DFT results

Q: What does PBE+D3 give for LaAuSb2 (space group P4/nmm)?
A: The K0 is 74 GPa.